| crystal | symmetry | case | method | result |
|---|---|---|---|---|
| Pt2RhSc | #123 | uniaxially strained by -1% along [100] | DFT (LDA) | near-Fermi-level density of states (DOS, window half-width ≈ 0.2 eV) 0.849 states/eV per atom; mean Fermi speed 4.213 10⁵ m/s |
| Al<sub>2</sub>Ga<sub>2</sub>P<sub>2</sub>NSb | Pmm2 | - | DFT-HSE06 | θ<sub>D</sub> from the mean sound velocity 429.8 K |